DFT results

Calculations on a Σ5(310) tungsten bicrystal with two boron atoms at the interface with GGA-PBE yield a γGB of -2.16 J m⁻², a work of separation of 6.12 J m⁻², a segregation energy of the most weakly bound solute of -4.31 eV and an eGB of 0.463 Å. Calculations on a Σ5(310) tantalum bicrystal with two boron atoms at the interface with VASP (PBEsol) yield a γGB of -1.49 J m⁻² and an eGB of 0.417 Å. With GGA-PBE, we obtain for Ni Σ5(310) with Cl a γGB of -0.274 J m⁻², a ΔE_seg of -1.89 eV per solute, an embrittling potency of 2.89 eV per solute and a segregation energy of the most weakly bound solute of -1.89 eV. With GGA-PBE, we obtain for W Σ5(310) with B and Be a γGB of -1.26 J m⁻², an embrittling potency of -0.626 eV per solute, a segregation energy of the most weakly bound solute of -2.52 eV and an eGB of 0.504 Å. With our DFT code (PBE), we obtain for a Σ5(310) Ir bicrystal with Y at the boundary a γGB of -0.367 J m⁻², a ΔE_seg of -2.84 eV per solute, an embrittling potency of -0.069 eV per solute and a segregation energy of the most weakly bound solute of -2.84 eV. Calculations on the Au Σ5(310) grain boundary co-doped with Bi and S with VASP (PBEsol) yield a γGB of -0.555 J m⁻², a work of separation of 0.854 J m⁻² and an eGB of 2.35 Å. Calculations on Ir Σ5(310) with B with our DFT code (PBE) yield a γGB of 0.456 J m⁻², a segregation energy of the most weakly bound solute of -1.62 eV and an eGB of 0.557 Å. Calculations on Al Σ5(310) with B and Mg with GGA-PBE yield a γGB of -0.092 J m⁻², a work of separation of 1.71 J m⁻², a ΔE_seg of -0.444 eV per solute and a segregation energy of the most weakly bound solute of -0.231 eV. With VASP (PBEsol), we obtain for the W Σ5(210) grain boundary co-doped with B and N a γGB of -3.38 J m⁻², a work of separation of 6.27 J m⁻² and an eGB of 0.664 Å. With VASP (PBEsol), we obtain for the Al Σ5(310) grain boundary co-doped with Ni and Y a γGB of -0.715 J m⁻², a work of separation of 2.35 J m⁻² and a ΔE_seg of -1.02 eV per solute. With GGA-PBE, we obtain for Ru (10-11) twin with two B a γGB of -0.925 J m⁻², a work of separation of 4.51 J m⁻², an embrittling potency of 0.673 eV per solute and a segregation energy of the most weakly bound solute of -1.83 eV. With VASP (PBEsol), we obtain for a Σ5(210) Pd bicrystal with Y at the boundary a γGB of 0.678 J m⁻², an embrittling potency of -0.382 eV per solute, a segregation energy of the most weakly bound solute of -0.788 eV and an eGB of 0.898 Å.